Task: estimate the DFT (r2SCAN) result for orthorhombic Ag4 Ba3 Sn4 (Immm, no. 71).
Answer: N_5d(E_F) of Ba in states/(eV·Ba atom) 0.49, N_4d(E_F) of Ag in states/(eV·Ag atom) 0.076, N_5s(E_F) of Sn in states/(eV·Sn atom) 0.026 and N_5p(E_F) of Sn in states/(eV·Sn atom) 0.73